First-principles data

BPrS₃ (Pna2₁, No. 33)
functional: r2SCAN meta-GGA
static relative permittivity: 13.6

LBO (B₃LiO₅)
functional: r2SCAN meta-GGA
static relative permittivity: 5.5
expt.: static permittivity = 7 (single crystal, along y, 298 K, at 1 kHz, approximate, loss 0.05)